Task: estimate the r²SCAN + Landauer transport result for Cu substituting for Sc at the Σ11 (113)[1-10] symmetric tilt grain boundary in L12 Al3Sc (solute coverage of 1.81 nm⁻²) (remark: this method missed its lab check on pure metals' clean boundaries; may not be converged).
Answer: impurity-induced excess boundary resistance (resistance × area) -0.2 fΩ m², area-specific resistance 1.54 fΩ m², mean electron reflection probability 46.9 % and Landauer conductance per unit area 0.3040 ×10¹⁵ S/m²

Task: estimate the LAK + Landauer transport result for C at the Σ9 (111)/(-1-15)[1-10] asymmetric tilt grain boundary in fcc Cu (interstitial, 3.01 solute atoms per nm²) (remark: the same calculation in r2SCAN missed its lab check on pure metals' clean boundaries; a lower structure may exist; may not be converged).
Answer: impurity-induced excess boundary resistance (resistance × area) 0.24 fΩ m², area-specific resistance 0.386 fΩ m², mean electron reflectivity seen from the (111) grain 29.8 %, mean electron reflectivity seen from the (1̄1̄5) grain 30.6 % and Landauer conductance per unit area 0.7823 ×10¹⁵ S/m²